Relaxed structures from a DFT study of Ta on Hf's site near the interface of amorphous HfO2 on amorphous SiO2

They can include metastable forms and reference structures, such as a clean host or a free molecule. Learned potentials proposed many of the starting structures, and made any amorphous part.

A periodic cell (Hf79O300Si70Ta, net moment 1 μB), relaxed in HSE06:
450
Lattice="11 11 0 -11 11 0 0 0 24.3671" pbc="T T T"
Ta 3.254 10.687 0.09
O 7.029 14.685 0.059
Hf -2.943 7.359 0.16
Hf -7.684 10.774 0.157
Si 7.959 13.353 0.172
Hf -2.959 18.371 0.245
Si -3.096 13.458 0.265
O -4.066 14.776 0.276
O 1.238 3.197 0.533
O 1.139 14.363 0.627
O 0.823 19.712 0.636
Hf -6.658 7.634 0.893
Hf 4.543 7.723 0.893
O 6.982 12.242 0.891
O -4.066 12.309 0.928
O 1.406 7.721 0.958
O -1.721 2.76 1.069
Hf -0.458 4.508 1.132
O -1.754 13.854 1.114
O -4.737 8.022 1.218
O -9.359 11.277 1.175
Hf -0.426 15.642 1.17
O 6.382 8.113 1.417
O -1.973 8.774 1.363
O 1.78 11.108 1.397
O -1.948 19.707 1.426
Hf -0.18 21.424 1.417
O -2.248 5.86 1.548
Hf -3.765 10.086 1.455
Hf 7.267 10.105 1.507
Hf -0.19 10.578 1.476
O -2.287 16.843 1.531
O 3.652 9.267 1.76
O -7.046 11.918 1.831
O 4.031 11.883 1.806
O -7.554 9.294 1.85
O -2.06 11.227 1.916
O 8.987 11.152 1.978
Hf 2.287 13.087 2.007
Hf -8.828 13.044 2.094
O 0.701 5.616 2.285
O 0.662 16.872 2.299
O 3.667 6.649 2.351
O -6.837 14.4 2.532
O 4.148 14.382 2.542
O 3.466 17.714 2.458
O 0.101 12.291 2.745
Hf 5.632 12.941 2.673
Hf -5.376 12.966 2.684
O 0.132 1.29 2.815
O 0.197 9.085 2.814
O -5.182 10.793 2.905
O 5.841 10.804 2.917
O 7.369 14.002 2.94
Hf 1.64 7.51 2.977
O -3.641 14.015 3.019
O 0.208 20.151 3.026
Hf -1.769 1.866 3.121
Hf -1.789 12.914 3.115
O -1.197 4.053 3.225
O -1.174 15.119 3.242
Hf 1.634 18.632 3.194
Hf -3.082 4.943 3.254
Hf -1.656 8.261 3.344
O -3.447 9.149 3.277
Hf -3.074 15.968 3.274
O 7.615 9.239 3.38
Hf 3.677 10.431 3.404
O 1.459 14.383 3.41
O 1.46 3.318 3.46
Hf -7.266 10.438 3.481
Hf -1.645 19.313 3.461
O -4.991 5.511 3.647
Hf 4.081 5.111 3.672
Hf 4.043 16.108 3.673
O -4.958 16.543 3.669
O -8.496 11.938 3.91
O 2.555 12.026 3.884
Hf 0.427 4.923 4.295
O -2.647 6.678 4.349
O -0.074 7.047 4.264
O 2.77 8.697 4.266
O -2.815 11.592 4.342
Hf 0.43 15.966 4.323
O -8.219 8.739 4.439
O 8.185 11.62 4.391
O -2.624 17.698 4.363
O -0.045 18.095 4.409
O 2.25 5.901 4.483
O -5.666 12.662 4.616
O 5.407 12.673 4.632
O 2.23 16.957 4.566
Hf -4.325 10.101 4.825
Hf 6.613 10.177 4.852
Hf 1.18 12.97 5.003
Hf 1.156 1.929 5.059
O -0.96 13.299 5.132
O -0.95 2.288 5.167
O -1.647 9.087 5.234
O -6.308 10.158 5.201
O 4.604 10.185 5.151
O -7.056 14.885 5.331
O 3.923 14.89 5.317
O -3.311 4.418 5.432
O -4.83 8.176 5.449
O 6.129 8.218 5.418
O -1.626 20.087 5.364
O -3.311 15.452 5.454
O 4.508 6.297 5.563
O 4.506 17.295 5.569
Hf -4.424 6.234 5.705
O -10.686 11.136 5.747
O 0.317 11.152 5.669
Hf -4.425 17.284 5.704
O 1.323 3.857 5.834
O 1.32 14.872 5.824
O -0.781 5.27 5.979
Hf -1.771 11.325 6.042
O -0.778 16.276 6.017
Hf -1.147 7.266 6.115
Hf -6.864 8.367 6.125
Hf 4.082 8.371 6.05
Hf 9.224 11.3 6.088
Hf -1.121 18.278 6.226
Hf -6.51 13.205 6.345
Hf 4.49 13.2 6.321
Hf -1.867 3.591 6.569
Hf 2.782 5.132 6.56
O -8.524 12.632 6.633
O 2.466 12.649 6.604
Hf -1.872 14.604 6.57
Hf 2.792 16.146 6.583
O -3.672 10.64 6.662
O 7.309 10.646 6.691
O -2.891 6.79 7.049
O 0.45 8.008 7.088
O -2.588 12.817 7.122
O -2.915 17.814 7.072
Hf 0.816 10.046 7.216
O 8.41 12.816 7.152
O 0.501 19.007 7.151
O 2.77 9.706 7.293
Hf 0.829 21.046 7.303
O 3.102 7.027 7.362
O -8.211 9.705 7.356
O 3.183 18.01 7.449
O -6.076 11.551 7.53
O 4.912 11.552 7.508
O -5.038 13.872 7.593
O 5.947 13.875 7.584
O -1.191 10.318 7.743
O 5.061 8.716 7.839
O 9.807 10.315 7.8
O 3.462 3.681 7.933
O -5.899 8.734 7.888
O 3.457 14.68 7.931
O 0.034 3.032 8.005
O 1.282 5.476 8.035
O 0.025 14.043 7.995
O 1.294 16.492 8.039
O -5.129 5.77 8.051
O -5.139 16.776 8.066
Hf -4.194 11.957 8.21
Hf 6.788 11.975 8.225
Hf 1.861 2.243 8.514
O -2.159 4.255 8.457
Hf 1.85 13.238 8.489
O -2.169 15.259 8.457
O 0.909 11.449 8.66
O -10.097 11.471 8.726
Hf 1.676 7.39 8.754
Hf 1.716 18.391 8.803
Hf -3.173 6.03 8.933
Hf -6.941 10.326 8.937
Hf 4.03 10.319 8.893
Hf -3.182 17.035 8.948
Hf -0.154 4.615 9.238
Hf -5.853 15.002 9.226
Hf 5.142 14.996 9.225
Hf -0.153 15.624 9.227
O -1.186 6.468 9.293
Hf -6.066 7.36 9.33
Hf 4.927 7.371 9.31
O -1.185 17.486 9.27
O 0.436 8.923 9.546
O -7.641 12.259 9.503
O 3.343 12.255 9.479
O 3.197 8.467 9.616
O -4.868 10.432 9.576
O 6.097 10.424 9.562
O -2.541 12.115 9.626
O 0.458 19.937 9.566
O -7.776 8.476 9.665
Hf -0.881 10.799 9.714
O 8.442 12.12 9.652
O -4.039 7.585 9.803
O 6.948 7.597 9.803
Hf 10.096 10.824 9.758
O 3.829 5.777 9.893
O 3.831 16.775 9.915
O -5.006 13.196 10.044
O 5.984 13.195 10.036
O -4.092 4.617 10.167
O -4.09 15.617 10.176
O 1.411 3.526 10.281
O 1.405 14.529 10.265
O 1.104 6.266 10.487
O 1.101 17.27 10.507
O -1.906 9.266 10.647
O 9.076 9.272 10.648
Hf -3.009 13.892 10.572
Hf 7.987 13.902 10.592
O -1.14 3.672 10.887
Hf -0.564 7.669 10.895
O -1.145 14.694 10.873
Hf -0.561 18.69 10.889
Hf -3.916 9.34 10.984
Hf 7.061 9.353 10.98
O -6.984 14.63 10.987
O 4.008 14.62 10.982
O -0.137 11.911 11.113
O -0.17 0.898 11.186
O 3.891 10.568 11.239
O -5.847 8.33 11.292
O 5.129 8.331 11.279
O -7.074 10.574 11.267
Hf 2.621 5.067 11.41
Hf 4.188 12.647 11.372
Hf -6.777 12.659 11.385
Hf 2.62 16.052 11.434
Hf 0.304 2.613 11.912
O -1.994 6.633 11.91
Hf 0.283 13.62 11.886
O -1.99 17.672 11.913
O 7.334 10.895 12.146
Si -6.784 9.301 12.214
Si 4.186 9.303 12.193
O -3.638 10.874 12.152
O -8.6 12.884 12.349
O 2.383 12.895 12.352
O -3.119 13.412 12.432
O 7.835 13.436 12.449
O 0.379 7.889 12.58
O 0.378 18.976 12.566
O -5.538 12.554 12.897
O 5.418 12.552 12.889
O 1.016 4.349 12.989
O 3.506 5.921 12.952
O -3.715 8.195 12.975
O 7.281 8.235 12.983
O 2.937 8.713 13.026
Si -3.977 12.169 13.04
Si 6.98 12.183 13.041
O 1.052 15.35 12.963
O 3.512 16.9 12.978
O -8.022 8.7 13.061
Si -2.581 7.046 13.329
Si -2.571 18.099 13.331
O -5.749 9.736 13.418
O 5.22 9.746 13.397
O 0.357 1.903 13.791
Si 1.84 12.449 13.849
O 0.316 12.928 13.767
Si -9.115 12.436 13.855
O -8.953 10.872 14.043
O 1.955 10.876 13.994
Si 0.072 7.612 14.128
Si -4.805 8.654 14.145
Si 6.172 8.684 14.142
Si 0.091 18.662 14.111
O -3.277 5.858 14.167
O -1.345 15.187 14.207
O -3.266 16.906 14.158
O -1.361 4.156 14.321
Si 4.325 6.061 14.325
O -1.53 7.802 14.306
O -1.513 18.851 14.306
Si 0.238 4.57 14.442
O -5.619 7.298 14.399
O 5.364 7.323 14.394
Si -8.632 9.364 14.424
Si 2.301 9.375 14.376
Si 0.247 15.597 14.399
Si 4.326 17.047 14.356
O -3.528 11.892 14.567
O 7.409 11.913 14.574
O -5.924 15.64 14.563
O 5.043 15.612 14.619
O 0.442 17.18 14.597
O 0.426 6.15 14.67
O 0.976 8.662 14.941
O -8.182 13.2 14.906
O 2.753 13.193 14.93
O 1.02 19.667 14.956
Si -2.576 15.78 15.101
Si -2.612 4.772 15.177
O -3.919 9.356 15.298
O 7.037 9.392 15.309
O -7.565 9.329 15.642
O 3.369 9.367 15.584
O 3.44 6.306 15.677
O -3.771 14.851 15.714
O 3.456 17.33 15.712
O -3.815 3.841 15.786
O 0.71 3.893 15.83
Si -3.388 10.849 15.767
Si 7.638 10.867 15.757
O 0.665 14.945 15.818
Si -5.387 14.965 15.938
Si 5.563 14.938 16.003
O 9.184 10.944 16.262
O -6.043 13.522 16.281
O 4.861 13.508 16.349
O -1.895 5.492 16.431
O -1.899 10.951 16.411
Si -7.583 13.047 16.394
Si 3.305 13.053 16.439
O -1.813 16.44 16.358
O 0.307 1.45 16.878
O -7.847 11.559 16.923
O 0.162 12.551 16.895
O -4.368 11.263 16.97
O 2.98 11.564 16.953
Si 0.9 2.964 17.131
Si 4.15 6.247 17.137
Si -7.65 9.986 17.119
Si 3.288 9.997 17.068
O 6.798 11.3 17.057
Si 0.786 14.044 17.151
O -5.926 15.903 17.166
O 5.034 15.89 17.224
Si 4.18 17.277 17.168
O 2.502 2.948 17.384
O -5.695 7.421 17.384
O 5.212 7.44 17.396
O 2.388 13.976 17.413
Si 9.988 11.693 17.462
Si -1.08 11.749 17.567
O 4.695 9.928 17.766
Si -2.119 16.785 17.892
O -3.417 17.683 17.941
Si -2.087 5.784 17.998
O 2.31 9.098 17.988
O -8.719 9.156 18.002
O -6.326 9.862 17.982
O -1.86 1.866 18.222
O -3.439 6.562 18.23
Si -4.862 10.409 18.226
Si 6.112 10.433 18.211
O 3.021 6.487 18.271
O 3.076 17.58 18.31
O -1.948 12.88 18.38
O 0.172 3.492 18.485
O -0.867 6.684 18.529
Si 6.395 7.563 18.488
O -3.981 9.081 18.522
O 0.022 14.589 18.489
O -0.872 17.577 18.508
Si -4.593 7.578 18.558
O 6.933 9.084 18.565
O 10.332 10.609 18.617
O -0.613 10.703 18.707
O -2.445 15.441 18.716
O -2.252 4.402 18.804
Si 2.561 7.869 19.022
Si 2.536 18.936 19.049
Si -1.307 3.14 19.069
Si -1.451 14.245 19.118
O 5.932 11.332 19.514
O -4.877 11.359 19.498
O 1.156 18.597 19.744
O 1.21 7.577 19.8
O 5.918 7.028 19.946
Si -0.357 7.304 19.924
Si -0.383 18.234 19.886
O -5.176 7.195 20.017
O 3.668 8.311 20.134
Si 9.832 10.199 20.104
O -7.452 8.409 20.234
Si -1.02 10.311 20.231
O -1.2 19.592 20.218
O -1.085 8.698 20.31
O 8.363 10.772 20.418
O -2.474 10.923 20.603
O -1.343 2.863 20.675
Si 6.972 11.523 20.71
Si -3.928 11.597 20.755
O 7.175 13.103 20.844
O -1.534 14.166 20.751
O -3.906 13.196 20.914
Si 4.765 7.488 20.986
O -0.616 6.198 21.087
Si -6.335 7.59 21.071
O -0.566 17.164 21.092
O 10.838 10.842 21.192
O 0.072 10.938 21.24
Si -2.648 2.855 21.639
O 3.997 6.174 21.586
Si -2.829 14.065 21.731
O 3.923 17.295 21.686
O -3.185 4.328 22.002
O 6.303 10.931 22.043
O -4.676 10.971 22.031
O 5.495 8.4 22.124
O -5.62 8.506 22.221
O -3.522 15.474 22.189
O 0.873 1.809 22.596
O 2.422 4.047 22.623
O 0.899 13.059 22.636
O 5.205 15.254 22.649
Si -0.393 6.441 22.671
O 1.093 7.139 22.735
Si -10.649 11.264 22.651
Si 0.688 11.419 22.655
Si -0.415 17.557 22.658
O 0.907 18.54 22.664
Si 3.608 5.149 22.78
O 2.584 15.189 22.826
O 2.183 10.8 22.884
Si 3.889 16.177 22.871
Si 6.132 9.645 22.967
Si -4.864 9.714 22.988
O -9.329 10.248 22.955
O 8.54 13.042 23.044
Si -4.306 4.635 23.138
O -2.56 13.236 23.112
O -6.072 15.294 23.102
O -1.741 18.324 23.11
O -1.501 7.43 23.227
Si 1.92 2.715 23.442
Si -4.555 15.733 23.43
O -0.404 5.139 23.644
O -4.186 6.161 23.56
Si 1.905 13.918 23.571
Si 1.549 19.669 23.588
O -3.495 9.318 23.749
O -0.27 16.33 23.702
O -7.843 8.608 23.831
O 3.245 8.579 23.757
O 7.488 9.292 23.784
Si 2.092 7.45 23.927
O -0.233 10.931 23.887
O 10.386 10.946 23.872
O -7.879 12.723 23.875
O 3.2 6.153 24.041
O -4.601 17.257 23.952
O 5.211 10.038 24.249
O -5.724 10.225 24.286
O 2.964 12.925 24.292
O 3.983 16.958 24.27

A periodic cell (Hf79O300Si70Ta, charge -1), relaxed in HSE06:
450
Lattice="11 11 0 -11 11 0 0 0 24.3671" pbc="T T T"
O -4.02 14.678 0.036
Ta 3.113 10.729 0.12
O 6.974 14.631 0.077
Hf -3.06 7.292 0.206
Hf -7.688 10.791 0.189
Si -3.042 13.386 0.18
Si 7.973 13.35 0.18
Hf -3.111 18.403 0.163
O 1.235 3.254 0.576
O 1.169 14.469 0.584
O 0.804 19.789 0.601
Hf -6.711 7.627 0.874
Hf 4.155 7.571 0.897
O 7.023 12.231 0.928
O -4 12.275 0.94
O -1.718 2.772 1.081
O 1.886 7.474 1.1
O -1.737 13.832 1.079
Hf -0.465 15.681 1.146
Hf -0.43 4.543 1.175
O -4.811 8.035 1.236
O 6.105 8.081 1.164
O -9.348 11.314 1.243
O 1.721 11.475 1.317
O -2.023 8.648 1.368
Hf -0.078 10.614 1.407
O -2.037 19.718 1.401
Hf -0.168 21.468 1.419
O -2.301 5.796 1.548
Hf -3.731 10.069 1.466
Hf 7.261 10.099 1.519
O -2.377 16.895 1.54
O -7.582 9.295 1.847
O 3.515 9.447 1.755
O 4.063 11.959 1.771
O -1.997 11.137 1.905
O -7.015 11.898 1.861
O 8.994 11.134 2.013
Hf 2.455 13.316 1.953
Hf -8.756 13.104 2.095
O 0.611 16.917 2.283
O 0.638 5.666 2.383
O 4.204 14.463 2.513
O 3.436 17.722 2.461
O -6.851 14.364 2.552
O 3.659 6.711 2.655
O 0.24 9.033 2.717
Hf -5.357 12.945 2.7
Hf 5.668 12.953 2.659
O 0.128 1.319 2.889
O -5.175 10.774 2.916
O 5.847 10.816 2.938
O 0.039 12.206 2.973
O -3.669 14.043 2.982
O 7.377 14.016 2.975
O 0.166 20.14 2.998
Hf -1.778 1.865 3.137
Hf 1.675 7.51 3.121
Hf -1.816 12.874 3.083
O -1.201 15.13 3.214
Hf 1.604 18.647 3.202
O -1.204 4.047 3.275
Hf -3.071 4.953 3.282
Hf -1.625 8.282 3.347
O -3.435 9.136 3.294
O 7.504 9.104 3.323
O 1.428 14.436 3.332
Hf -3.097 15.984 3.259
Hf 3.729 10.509 3.428
Hf -1.691 19.276 3.397
O 1.487 3.361 3.475
Hf -7.273 10.441 3.48
Hf 4.063 5.067 3.739
O -4.978 5.539 3.679
Hf 4.054 16.169 3.703
O -4.983 16.488 3.738
O 2.593 12.109 3.822
O -8.471 11.965 3.918
O -0.079 7.087 4.346
O -2.858 11.595 4.329
Hf 0.387 15.985 4.301
Hf 0.398 4.929 4.355
O -2.625 6.691 4.364
O -8.245 8.751 4.445
O 2.762 8.781 4.353
O 8.159 11.582 4.382
O -2.632 17.675 4.384
O -0.076 18.112 4.397
O 2.206 5.901 4.616
O -5.66 12.66 4.632
O 5.339 12.711 4.595
O 2.194 16.974 4.568
Hf -4.334 10.089 4.825
Hf 6.648 10.079 4.862
Hf 1.118 12.947 4.888
Hf 1.13 1.919 5.029
O -1.021 13.308 5.137
O -0.987 2.272 5.194
O -1.647 9.122 5.245
O -6.322 10.157 5.206
O 4.662 10.174 5.178
O 3.882 14.903 5.301
O -1.729 20.092 5.306
O -7.101 14.853 5.384
O -3.318 4.433 5.477
O -4.847 8.173 5.46
O 6.118 8.157 5.459
O -3.327 15.427 5.494
O 4.48 6.259 5.617
O 4.487 17.301 5.564
Hf -4.434 6.237 5.731
O -10.712 11.116 5.724
O 0.297 11.16 5.656
O 1.273 14.849 5.767
Hf -4.456 17.214 5.755
O 1.28 3.818 5.872
O -0.802 5.288 6.039
Hf -1.791 11.339 6.028
O -0.798 16.291 6.013
Hf -1.165 7.297 6.141
Hf -6.884 8.369 6.129
Hf 4.079 8.361 6.063
Hf 9.198 11.299 6.082
Hf -1.174 18.291 6.194
Hf 4.441 13.2 6.297
Hf -6.54 13.164 6.352
Hf -1.872 3.589 6.598
Hf 2.753 5.127 6.602
O -8.559 12.599 6.64
O 2.424 12.637 6.561
Hf -1.871 14.599 6.578
Hf 2.732 16.139 6.56
O -3.687 10.642 6.663
O 7.295 10.631 6.701
O -2.911 6.815 7.072
O 0.446 8.023 7.112
O -2.608 12.816 7.138
O 8.373 12.817 7.147
O -2.926 17.798 7.092
O 0.453 19.018 7.131
Hf 0.812 10.063 7.192
O 2.76 9.695 7.309
Hf 0.813 21.051 7.288
O 3.131 7.017 7.431
O -8.232 9.687 7.371
O 3.139 18.004 7.421
O -6.097 11.524 7.545
O 4.883 11.559 7.503
O -5.076 13.848 7.603
O 5.907 13.879 7.564
O -1.195 10.326 7.732
O 9.792 10.304 7.788
O -5.921 8.716 7.897
O 5.054 8.734 7.853
O 3.421 14.679 7.909
O 0.002 3.035 8.043
O 3.428 3.66 7.972
O -5.143 5.775 8.039
O 0.016 14.045 7.998
O 1.259 16.489 8.026
O 1.261 5.493 8.058
O -5.143 16.753 8.061
Hf -4.208 11.947 8.213
Hf 6.757 11.975 8.208
Hf 1.837 13.228 8.445
Hf 1.839 2.238 8.512
O -2.189 4.237 8.496
O -2.177 15.24 8.487
O 0.899 11.443 8.655
O -10.126 11.465 8.722
Hf 1.665 7.411 8.774
Hf 1.688 18.393 8.779
Hf -3.191 6.03 8.938
Hf 4.018 10.319 8.896
Hf -6.964 10.316 8.951
Hf -3.187 17.021 8.962
Hf -5.871 14.985 9.239
Hf 5.12 14.995 9.2
Hf -0.162 15.616 9.242
Hf -0.165 4.624 9.263
O -1.212 6.465 9.324
Hf -6.08 7.353 9.346
Hf 4.907 7.362 9.295
O -1.195 17.474 9.29
O -7.671 12.246 9.514
O 3.328 12.261 9.471
O 3.187 8.472 9.64
O 0.417 8.932 9.571
O -4.887 10.417 9.584
O 6.09 10.435 9.563
O -2.56 12.101 9.633
O 8.432 12.123 9.637
O 0.446 19.931 9.565
O -7.795 8.455 9.67
Hf -0.889 10.785 9.706
Hf 10.078 10.824 9.749
O -4.054 7.572 9.828
O 6.934 7.591 9.79
O 3.835 5.766 9.918
O 3.82 16.762 9.899
O 5.976 13.198 10.016
O -5.025 13.184 10.056
O -4.128 4.622 10.165
O -4.108 15.605 10.186
O 1.4 3.536 10.294
O 1.403 14.527 10.262
O 1.098 6.285 10.513
O 1.1 17.265 10.496
O -1.929 9.259 10.641
O 9.07 9.259 10.639
Hf -3.012 13.887 10.566
Hf 7.985 13.916 10.554
O -1.151 3.692 10.908
Hf -0.572 7.678 10.915
O -1.145 14.672 10.887
Hf -0.565 18.681 10.89
Hf -3.93 9.339 10.992
Hf 7.054 9.346 10.964
O -6.997 14.62 11.009
O 4.007 14.62 10.975
O -0.154 11.891 11.116
O -0.186 0.908 11.176
O 3.896 10.568 11.233
O -5.861 8.319 11.307
O 5.131 8.322 11.262
O -7.089 10.565 11.268
Hf 4.208 12.647 11.347
Hf 2.622 5.068 11.435
Hf -6.791 12.651 11.393
Hf 2.614 16.044 11.427
Hf 0.289 2.618 11.911
Hf 0.3 13.597 11.873
O -1.986 17.637 11.91
O -1.971 6.649 11.979
O 7.359 10.878 12.138
Si -6.801 9.295 12.218
Si 4.194 9.296 12.175
O -3.652 10.874 12.159
O 2.397 12.892 12.323
O -8.617 12.872 12.356
O -3.136 13.415 12.429
O 7.847 13.431 12.412
O 0.37 7.987 12.587
O 0.374 18.939 12.575
O -5.552 12.547 12.908
O 5.439 12.539 12.867
O 1.04 4.364 12.977
O 3.516 5.906 12.989
O -3.712 8.216 13
O 7.286 8.203 12.959
O -8.049 8.701 13.05
O 2.952 8.695 13.01
Si -3.988 12.172 13.042
Si 7.004 12.177 13.015
O 1.037 15.345 12.953
O 3.516 16.879 12.985
Si -2.575 18.062 13.323
Si -2.561 7.096 13.384
O -5.77 9.741 13.421
O 5.239 9.732 13.373
O 0.339 1.934 13.797
Si 1.882 12.445 13.827
O 0.355 12.917 13.764
Si -9.143 12.433 13.859
O -9.037 10.861 14.027
O 2.011 10.874 13.977
Si 0.085 7.676 14.131
Si 6.194 8.675 14.123
Si 0.079 18.628 14.117
Si -4.819 8.672 14.156
O -3.264 16.873 14.163
O -1.331 4.196 14.315
O -3.238 5.926 14.259
O -1.511 7.879 14.344
O -1.342 15.166 14.273
O -1.523 18.816 14.304
Si 0.265 4.612 14.425
Si 4.35 6.054 14.355
O -5.631 7.313 14.397
O 5.39 7.317 14.399
Si -8.677 9.362 14.405
Si 2.343 9.373 14.364
Si 0.255 15.571 14.403
Si 4.342 17.04 14.354
O 7.452 11.919 14.547
O 0.44 6.197 14.621
O -3.523 11.899 14.567
O -5.911 15.626 14.595
O 5.109 15.63 14.61
O 0.44 17.153 14.62
O -8.192 13.167 14.914
O 2.828 13.184 14.884
O 1.017 8.687 14.96
O 0.997 19.643 14.961
Si -2.578 15.777 15.147
Si -2.548 4.809 15.216
O -3.943 9.379 15.315
O 7.085 9.392 15.266
O 3.436 9.348 15.547
O -7.597 9.349 15.605
O 3.499 6.314 15.724
Si 7.686 10.864 15.723
O -3.765 14.83 15.748
O 3.481 17.3 15.72
O -3.746 3.869 15.808
O 0.758 3.962 15.818
Si -3.336 10.853 15.759
O 0.723 14.901 15.796
Si -5.381 14.932 15.964
Si 5.63 14.948 15.989
O -1.808 10.905 16.318
O 9.225 10.959 16.254
O -6.049 13.486 16.283
O 4.96 13.497 16.289
Si -7.597 13.035 16.405
Si 3.411 13.036 16.381
O -1.86 16.48 16.407
O -1.786 5.479 16.474
O 0.306 1.524 16.826
O 0.294 12.467 16.845
O 3.111 11.55 16.904
Si 3.371 9.978 17.031
O -4.226 11.302 17.021
O 6.838 11.273 17.021
O -7.893 11.558 16.955
Si 0.909 3.023 17.117
Si -7.648 9.984 17.089
Si 0.894 13.974 17.102
Si 4.217 6.234 17.182
O -5.916 15.852 17.204
O 5.071 15.865 17.222
Si 4.208 17.247 17.175
O 2.509 2.972 17.381
O -5.674 7.394 17.399
Si 10.025 11.734 17.443
O 2.496 13.951 17.358
O 5.331 7.372 17.451
Si -0.982 11.683 17.488
O 4.773 9.857 17.731
O -6.259 9.864 17.829
O 2.365 9.114 17.945
Si -2.032 5.783 18.035
O -8.671 9.127 17.997
Si -2.053 16.758 17.977
O -1.834 1.881 18.233
O -3.378 6.592 18.172
Si -4.826 10.408 18.201
Si 6.175 10.403 18.185
O -1.849 12.841 18.249
O -3.359 17.607 18.21
O 3.091 6.518 18.305
O 3.103 17.543 18.316
O 0.168 3.535 18.473
Si -4.549 7.572 18.547
O -3.956 9.078 18.504
O 0.16 14.505 18.451
O -0.788 17.584 18.517
O -0.816 6.628 18.645
Si 6.445 7.549 18.611
O 7.001 9.071 18.585
O 10.449 10.678 18.595
O -0.565 10.643 18.656
O -2.273 4.403 18.823
O -2.279 15.375 18.767
Si 2.627 7.919 19.019
Si 2.586 18.912 19.048
Si -1.298 3.161 19.084
Si -1.305 14.139 19.065
O 5.987 11.365 19.441
O -4.947 11.298 19.513
O 1.277 7.644 19.787
O 1.225 18.581 19.783
Si -0.335 18.277 19.895
O -5.094 7.185 20.021
Si -0.259 7.305 19.997
O 5.913 7.11 20.075
O 3.702 8.409 20.128
Si 9.919 10.28 20.079
O -7.363 8.416 20.185
Si -0.998 10.294 20.188
O -1.101 19.675 20.179
O -1.022 8.689 20.343
O 8.44 10.854 20.322
O -2.494 10.827 20.484
Si 7.038 11.58 20.625
O -1.324 2.929 20.701
Si -3.916 11.538 20.709
O -1.313 13.907 20.677
O -3.771 13.127 20.818
O 7.216 13.164 20.778
Si -6.267 7.599 21.054
Si 4.721 7.581 21.076
O -0.618 17.259 21.123
O -0.366 6.256 21.221
O 10.879 10.947 21.198
O 0.025 11.018 21.207
Si -2.652 2.908 21.644
Si -2.615 13.88 21.647
O 3.913 6.312 21.677
O 3.973 17.315 21.655
O 6.393 10.988 21.948
O -4.619 10.977 22.035
O -3.167 15.346 22.011
O -3.237 4.356 22.051
O -5.588 8.521 22.215
O 5.401 8.533 22.205
O 0.971 1.906 22.608
Si 0.601 11.541 22.628
O 0.866 13.166 22.6
O -5.801 15.233 22.567
O 0.899 18.61 22.642
Si -10.602 11.377 22.659
O 5.133 15.216 22.663
O 2.519 15.269 22.717
Si -0.48 17.697 22.681
O 2.59 4.122 22.754
Si 3.878 5.148 22.823
Si -0.412 6.63 22.798
Si 3.851 16.203 22.836
O 2.103 10.93 22.876
Si -4.857 9.735 23
Si 6.009 9.83 22.964
O -9.301 10.329 22.959
O 8.535 13.072 23.037
O -1.826 7.291 23.096
O 0.767 7.71 23.083
O -2.455 13.062 23.055
Si -4.333 15.626 23.11
O -1.732 18.563 23.141
Si -4.389 4.6 23.18
Si 1.987 2.815 23.505
Si 1.905 14.001 23.515
O -4.258 17.146 23.542
Si 1.543 19.737 23.561
O -4.377 6.105 23.674
O -0.365 16.456 23.722
O -0.284 5.337 23.777
O -7.855 8.645 23.816
O 3.151 8.724 23.766
O -3.519 9.315 23.798
O 7.323 9.449 23.851
O -0.352 11.129 23.855
O 10.432 11.075 23.885
O 4.987 10.521 24.013
O -7.868 12.799 24.035
O 3.966 5.879 24.245
O 3.035 13.059 24.21
O 3.865 16.967 24.246
Si 1.549 8.52 24.254
O -5.749 10.271 24.256
